Formula  System  Method  Remark  Result
a-HfO₂ (6.7 OH/nm²)  ZrCl4 adsorbed on a full inhibitor layer of butanethiol (bound by BuSH + OH* → C4H9S* + H2O; 3.3 per nm²), less one molecule per cell,, 1.19 nm² cell  transition-state theory on rev-vdW-DF2//r²SCAN+rVV10  not checked against measurements; one patch of a glass that a learned potential made; with estimated vibrations  activation energy of non-dissociative desorption at 250 °C (Arrhenius) 1.49 eV; common logarithm of k_des in s⁻¹ for the molecularly adsorbed species leaving intact at 150 °C 1.3; common logarithm of k_des in s⁻¹ for the molecularly adsorbed species leaving intact at 250 °C 4.7; common logarithm of k_des in s⁻¹ for the molecularly adsorbed species leaving intact at 350 °C 7.0
bare W(110) surface  MoO2Cl2 adsorbed on a full inhibitor layer of butanethiol (bound by BuSH → C4H9S* + ½ H2; 6.1 per nm²), less one molecule per cell,, 1.48 nm² cell  transition-state theory on rev-vdW-DF2//r²SCAN+rVV10  not checked against measurements; it binds more strongly between the inhibitors; the adsorbed precursor is ionized, so this holds only at about one per cell; the reference layer relaxed to a lower form; with estimated vibrations  activation energy of non-dissociative desorption at 400 °C (Arrhenius) 0.69 eV; common logarithm of k_des in s⁻¹ for the molecularly adsorbed species leaving intact at 250 °C 9.7; common logarithm of k_des in s⁻¹ for the molecularly adsorbed species leaving intact at 400 °C 11.2; common logarithm of k_des in s⁻¹ for the molecularly adsorbed species leaving intact at 550 °C 12.2
bare Ru(0001) surface  bis(ethylcyclopentadienyl)ruthenium adsorbed on a full inhibitor layer of (diethylamino)trimethylsilane (bound by SiMe3(NEt2) → SiC7H18N* + ½ H2; 1.9 per nm²), less one molecule per cell,, 1.57 nm² cell  transition-state theory on rev-vdW-DF2//r²SCAN+rVV10  not checked against measurements; the inhibitors move aside, over an unknown barrier; with estimated vibrations  activation energy of non-dissociative desorption at 250 °C (Arrhenius) 2.36 eV; common logarithm of k_des in s⁻¹ for the molecularly adsorbed species leaving intact at 150 °C -9.7; common logarithm of k_des in s⁻¹ for the molecularly adsorbed species leaving intact at 250 °C -4.3; common logarithm of k_des in s⁻¹ for the molecularly adsorbed species leaving intact at 350 °C -0.7
a-SiO₂ (4.1 OH/nm²)  tricarbonyl(trimethylenemethane)ruthenium adsorbed on a full inhibitor layer of (dimethylamino)dimethyl(octyl)silane (bound by SiMe2(nOct)(NMe2) + H* → SiC10H23* + C2H7N; 2.8 per nm²), less one molecule per cell,, 1.45 nm² cell  transition-state theory on rev-vdW-DF2//r²SCAN+rVV10  not checked against measurements; one patch of a glass that a learned potential made; the reference layer relaxed to a lower form; the slab has a lower form; with estimated vibrations  activation energy of non-dissociative desorption at 250 °C (Arrhenius) 0.51 eV; common logarithm of k_des in s⁻¹ for the molecularly adsorbed species leaving intact at 150 °C 11.4; common logarithm of k_des in s⁻¹ for the molecularly adsorbed species leaving intact at 250 °C 12.6
clean (100) surface of TiN  tricarbonyl(trimethylenemethane)ruthenium adsorbed on a full inhibitor layer of 1,3-dimethylimidazol-2-ylidene (bound by IMe → C5H7N2* + ½ H2; 3.4 per nm²), less one molecule per cell,, 1.78 nm² cell  transition-state theory on r²SCAN+rVV10  not checked against measurements; with estimated vibrations  activation energy of non-dissociative desorption at 250 °C (Arrhenius) 0.71 eV; log₁₀ of the Arrhenius prefactor for desorption of the intact molecule, in s⁻¹, at 250 °C 17.6; common logarithm of k_des in s⁻¹ for the molecularly adsorbed species leaving intact at 150 °C 9.1; common logarithm of k_des in s⁻¹ for the molecularly adsorbed species leaving intact at 250 °C 10.7; common logarithm of k_des in s⁻¹ for the molecularly adsorbed species leaving intact at 350 °C 11.8
bare Cu(111) surface  hydridodimethylaluminium adsorbed on a full inhibitor layer of aniline (bound by aniline → C6H6N* + ½ H2; 5.4 per nm²), less one molecule per cell,, 1.48 nm² cell  transition-state theory on rev-vdW-DF2//r²SCAN+rVV10  not checked against measurements; with estimated vibrations  activation energy of non-dissociative desorption at 250 °C (Arrhenius) 0.44 eV; common logarithm of k_des in s⁻¹ for the molecularly adsorbed species leaving intact at 150 °C 11.0; common logarithm of k_des in s⁻¹ for the molecularly adsorbed species leaving intact at 250 °C 12.1; common logarithm of k_des in s⁻¹ for the molecularly adsorbed species leaving intact at 350 °C 12.7
bare Mo(110)  MoCl5 adsorbed on a full inhibitor layer of hexanethiol (bound by HexSH → C6H13S* + ½ H2; 5.9 per nm²), less one molecule per cell,, 1.54 nm² cell  transition-state theory on optB88-vdW//r²SCAN+rVV10  not checked against measurements; it binds more strongly between the inhibitors; the adsorbed precursor is ionized, so this holds only at about one per cell; the reference layer relaxed to a lower form; with estimated vibrations  activation energy of non-dissociative desorption at 400 °C (Arrhenius) 1.52 eV; common logarithm of k_des in s⁻¹ for the molecularly adsorbed species leaving intact at 250 °C 2.1; common logarithm of k_des in s⁻¹ for the molecularly adsorbed species leaving intact at 400 °C 5.5; common logarithm of k_des in s⁻¹ for the molecularly adsorbed species leaving intact at 550 °C 7.5